Calculated properties

orthorhombic indium(III) tungstate / r2SCAN / CBM effective mass: 7.40 m_0
AgHgSI [Pmma] / r²SCAN+rVV10 / electron effective mass along [100]: 0.26 m_0 / m_e* along c: 0.28 m_0 / electron effective mass along the b axis: 0.40 m_0
orthorhombic Mg2RhPt5 [#55] / r2SCAN / Mg–Pt nearest-neighbor distance: 2.75 angstrom / Rh–Pt nearest-neighbor distance: 2.75 angstrom / shortest Pt–Pt distance: 2.76 angstrom
cubic Cs4AcPa3O12 [#229] / r2SCAN / Cs 5p electron count per atom (filled states): 5.9 / centroid of the occupied Cs 5p PDOS (E_F = 0): -6.35 eV / Ac 6d electron count per atom (filled states): 1.2 / centroid of the occupied Ac 6d PDOS (E_F = 0): -2.80 eV / Ac 5f electron count per atom (filled states): 0.5 / centroid of the occupied Ac 5f PDOS (E_F = 0): -2.29 eV
orthorhombic VMnB2 [#38] / r2SCAN / magnetization M: 0.53 μB/atom
orthorhombic Mg3Ni2Ga2 [#57] / r2SCAN / ρλ along the worst axis: 32.0 ×10⁻¹⁶ Ω m²
Ti2Ta2Pt [I4/mmm] / r2SCAN / mean Bader atomic volume of titanium: 10.6 Å^3 / mean Bader atomic volume of tantalum: 19.4 Å^3 / mean Bader atomic volume of platinum: 23.5 Å^3
trigonal K3Mg2ZnF9 [#164] / r2SCAN / in-plane (ab) hole effective mass: 7.4 m_0 / c-axis hole mass m_h,c: 39 m_0
tetragonal YNiGa3 [#119] / r2SCAN / principal component of the electric field gradient at the yttrium site: 2.69 ×10²¹ V/m² / (V_xx − V_yy)/V_zz at the Y site: 0.00 / principal component of the electric field gradient at the nickel site: -0.46 ×10²¹ V/m² / (V_xx − V_yy)/V_zz at the Ni site: 0.00 / Ni quadrupolar coupling constant C_Q (absolute value): 1.81 MHz / highest pure quadrupole resonance frequency of nickel: 0.905 MHz
SrMn3(P2O7)2 [P21/c] / r²SCAN+U / C44: 47.3 GPa / C55: 47.2 GPa / C66: 47.3 GPa / C15: -3.6 GPa / C25: 10.2 GPa / C35: 7.0 GPa
tetragonal Ca5Ag2Sn [#140] / r2SCAN / Re ε_r at 633 nm wavelength: -7.6 / imaginary permittivity ε″ at 633 nm: 14
tetragonal La2IrPd3Si4 [#115] / r2SCAN / ρλ along the worst axis: 67.4 ×10⁻¹⁶ Ω m²
orthorhombic Pt3Cu3Ga2 [#47] / r2SCAN / color coordinate L*: 81 / a*: 2 / CIE b*: 4 / C* value in CIELAB color space: 4
monoclinic K2CrU2Se6 [#12] / r²SCAN+rVV10 / E_f: -1.39 eV per atom
infinite-layer NdNiO2 / r²SCAN+U / reflectance dip wavelength: 680 nm / dip reflectance: 16 %
trippkeite copper(II) metaarsenite / r2SCAN / C11: 34.3 GPa / C12: 27.2 GPa / C13: 17.8 GPa / C33: 166 GPa / C44: 16.8 GPa / C66: 24.6 GPa
monoclinic Li4MnGeO6 [#5] / r²SCAN+U / Ge–O nearest-neighbor distance: 1.90 angstrom / Mn–O nearest-neighbor distance: 1.90 angstrom / Li–O nearest-neighbor distance: 2.00 angstrom
C13H17NO3S3 [P-1] / r²SCAN+rVV10 shifted to the HSE06 gap / n_∞: 1.75 / optical dielectric constant: 3.07 / n(589 nm): 1.78 / long-wavelength refractive-index anisotropy: 0.126 / birefringence at a wavelength of 589 nm: 0.141 / Abbe coefficient: 33
hexagonal Mo5N6 [#193] / r2SCAN / Mo 4d projected DOS at the Fermi level (states/eV per Mo atom): 0.14 / N 2p projected DOS at the Fermi level (states/eV per N atom): 0.028
C7H12N2O3 [P-1] / r²SCAN+rVV10 shifted to the HSE06 gap / n_∞: 1.61 / optical dielectric constant: 2.59 / n(589 nm): 1.63 / long-wavelength refractive-index anisotropy: 0.117 / birefringence at a wavelength of 589 nm: 0.125 / Abbe coefficient: 51
BeIBr [Ima2] / r²SCAN+rVV10 shifted to the HSE06 gap / refractive index along the a axis at 589 nm: 1.96 / b-axis refractive index at 589 nm: 1.90 / refractive index along the c axis at 589 nm: 1.90
pyrochlore lutetium digermanate [#227] / r2SCAN / Ge 4p electron count per atom (filled states): 1.0 / band center ε_4p − E_VBM of occupied Ge states: -4.50 eV / O 2p electron count per atom (filled states): 5.0 / band center ε_2p − E_VBM of occupied O states: -2.57 eV
V2CuSb3 [P-4m2] / r2SCAN / d(log moment)/d(log volume): 1.24 / bulk modulus (K): 108 GPa
rhombohedral Sr6Ca12Mg [#148] / r2SCAN / plasma energy: 2.31 eV / root mean square (RMS) electron velocity on the Fermi surface: 2.72 ×10⁵ m/s / figure of merit ρ_0λ: 27.1 ×10⁻¹⁶ Ω m² / lowest Drude plasma frequency: 2.29 eV / plasma frequency along the direction where it is highest: 2.32 eV / resistivity scaling figure of merit ρλ for the best axis: 26.4 ×10⁻¹⁶ Ω m²